r2SCAN meta-GGA gives Ga5Rh2La in Immm a unscreened plasma energy of free electrons of 4.80 eV, a least unscreened plasma energy over polarisations of 3.95 eV, a lowest plasmon of 13.87 eV, a plasmonic quality −ε1/ε2 at 633 nm of 0.17, a sunlight absorbed by an opaque piece of 40 % and a daylight through a 10 nm film of 27 %.
r2SCAN meta-GGA gives AlGa4IrY in P4/mmm a wavelength (dip in reflectance) of 430 nm and a reflectance (dip in reflectance) of 46 %.
r2SCAN meta-GGA predicts that Fe4MnSi3 in Amm2 has a density of 6.49 g/cm³.
r2SCAN meta-GGA gives In2Cu in C2/c a wavelength (dip in reflectance) of 690 nm and a reflectance (dip in reflectance) of 77 %.
r2SCAN meta-GGA predicts that Cr2SiB2 in Cmmm has a bulk modulus of 291 GPa.
r²SCAN+rVV10 gives Cs2KSn2Br7 in I4/mmm a quadrupole coupling size (K) of 0.285 MHz, a highest NQR line (K) of 0.142 MHz, a field gradient Vzz (Sn) of -0.47 ×10²¹ V/m² and a field gradient's asymmetry (Sn) of 0.00.
r2SCAN meta-GGA gives Hf2Cu2In in P4/mbm a mean Bader basin volume (Hf) of 15.1 Å³, a mean Bader basin volume (Cu) of 17.4 Å³ and a mean Bader basin volume (In) of 22.4 Å³.
r2SCAN meta-GGA predicts that MgTi2Pt2CuZn2 in P-4m2 has a field gradient Vzz (Mg) of 0.09 ×10²¹ V/m², a field gradient's asymmetry (Mg) of 0.00, a quadrupole coupling size (Mg) of 0.435 MHz, a highest NQR line (Mg) of 0.130 MHz, a field gradient Vzz (Ti) of 0.10 ×10²¹ V/m² and a field gradient's asymmetry (Ti) of 0.50.
r2SCAN meta-GGA gives Sn4AuNi2 in R-3m a reflectance (450 nm) of 64 %, a reflectance (550 nm) of 61 %, a reflectance (633 nm) of 61 % and a reflectance (650 nm) of 62 %.
r2SCAN meta-GGA predicts that Pt15AgZn4 in P4/mmm has a colour CIELAB (L*) of 86, a colour CIELAB (a*) of -2, a colour CIELAB (b*) of 5 and a colour CIELAB (C*) of 5.
r2SCAN meta-GGA gives Ga5Rh3La2 in Ibam a plasma frequency of 2.47 eV, a rms Fermi velocity of 3.07 ×10⁵ m/s, a resistivity times mean free path of 27.2 ×10⁻¹⁶ Ω m², a lowest plasma frequency of 2.07 eV, a highest plasma frequency of 2.79 eV and a resistivity times mean free path along best axis of 21.6 ×10⁻¹⁶ Ω m².
r²SCAN+rVV10 predicts that IrClF4 in P2_1 has an electron effective mass of 22.00 electron masses.